Formula & Space group & System & Functional & Remark & Result \\
\hline
CdAl2SnO6 & P-3m1 & Ag substituting for Cd, 1 in 4 & DFT-LDA & doubtful & net spin moment of the cell 0.202 μB; largest spin moment on one atom 0.082 μB \\
tetragonal dizinc titanate & - & Fe_Ti, substituted fraction x = 1/4 & GAM & - & net spin moment of the cell 4 μB; largest spin moment on one atom 3.466 μB \\
orthorhombic CdLaCsTe3 & Cmcm & neutral La_Cd, 36-atom simulation cell & DFT (PBEsol) & - & net spin moment of the cell 1 μB; largest spin moment on one atom 0.215 μB \\
monoclinic Bi3SbSe3Te3 & Cm & neutral F_i, 30-atom simulation cell & mBEEF & doubtful: the moment doesn't fit the electron count, so bands are partly filled on this k-mesh & net spin moment of the cell 0.557 μB; largest spin moment on one atom 0.065 μB \\
In6AlP6Sb & R3m & neutral Al-on-P antisite (site 5 of 6), 42-atom cell & r2SCAN+rVV10 & doubtful: the moment doesn't fit the electron count, so bands are partly filled on this k-mesh & net spin moment of the cell 1.111 μB; largest spin moment on one atom 0.177 μB \\
trigonal PtIrBaO6 & P312 & neutral Pt_i, 27-atom simulation cell & BLYP & - & net spin moment of the cell 4.999 μB; largest spin moment on one atom 0.772 μB \\
orthorhombic Al7P6As & Imm2 & Mg_Al (site 1 of 4), substituted fraction x = 1/14 & DFT-LDA & doubtful: the moment doesn't fit the electron count, so bands are partly filled on this k-mesh & net spin moment of the cell 0.613 μB; largest spin moment on one atom 0.058 μB \\
trigonal Ga6N4PAs & P3m1 & neutral V_Ga (site 1 of 6), 36-atom simulation cell & B1WC & doubtful: the moment doesn't fit the electron count, so bands are partly filled on this k-mesh & net spin moment of the cell 1.49 μB; largest spin moment on one atom 0.346 μB \\
Mg6VFeO8 & P4/mmm & neutral Mg vacancy (site 1 of 3), 32-atom cell & hybrid DFT (HSE06) & - & net spin moment of the cell 12 μB; largest spin moment on one atom 3.632 μB \\
L12 PtFe3 & Pm-3m & Ru_Pt, substituted fraction x = 1/8 & DFT (PBEsol) & doubtful & net spin moment of the cell 60.22 μB \\
Rb2MnI6 & Fm-3m & neutral I-on-Mn antisite, 36-atom cell & r2SCAN+rVV10 & - & net spin moment of the cell 10 μB; largest spin moment on one atom 4.021 μB \\
tetragonal MnYbSb2 & P4/nmm & neutral V_Mn, 32-atom simulation cell & MS1 & 4f levels left out; 4f moments left out & net spin moment of the cell 1 μB; largest spin moment on one atom 3.879 μB \\
orthorhombic CdK2CsF5 & Immm & neutral V_F (next to 1 Cd), 36-atom simulation cell & DFT (PBEsol) & - & net spin moment of the cell 1 μB; largest spin moment on one atom 0.122 μB \\
triclinic ordered InP0.75Sb0.25 & P1 & Pb_In (site 1 of 8), substituted fraction x = 1/16 & DFT (PBEsol) & doubtful: the moment doesn't fit the electron count, so bands are partly filled on this k-mesh & net spin moment of the cell 0.630 μB; largest spin moment on one atom 0.091 μB \\
rhombohedral PdLi2TeO6 & R3 & Br_Te, substituted fraction x = 1/4 & r2SCAN+rVV10 & - & net spin moment of the cell 1 μB; largest spin moment on one atom 0.208 μB \\
trigonal Al2B6N5P3 & P3m1 & Se_P (site 1 of 3), with 16.7% selenium & DFT (PBEsol) & - & net spin moment of the cell 1.006 μB; largest spin moment on one atom 0.291 μB \\